DFT results

HSE gives Zr2O [P-3m1] a calculated bandgap energy of 0.0 eV.
WC predicts that Y4CoCuS2 [Amm2] (-1.5% biaxial strain in the (001) plane) has a calculated bandgap energy of 0.0 eV.
HSE12 gives Ga4Al3Sb3As4 [Imm2] a calculated bandgap energy of 1.3 eV.
HSE predicts that CdO [Fm-3m] (remark: doubtful) has a calculated bandgap energy of 0.8 eV. In the lab, CdO (Fm-3m) shows an optical gap of 2.5 eV.